With RPBE ΔSCF on r2SCAN+rVV10 geometries, we obtain for a surface Ru atom (bonded to H and 9 Ru, and to Si of the adsorbate; 0.1 Å above the adsorbate-free surface's top heavy atom; one of 3 alike) beside reacted SiH3Cl (split into ClSi (on Ru) and 3 × H (on Ru)) on Ru(0001) (clean surface) (areal coverage of 0.99 per square nanometer) (remark: its lab check passed, but had no case like this; other products may be lower) a Ru 3d5/2 core-level binding energy (CLBE, Fermi-level reference, aligned to one measured peak) of 279.63 eV and a binding energy offset of the ruthenium 3d5/2 photoemission peak from the substrate's own peak of -0.36 eV.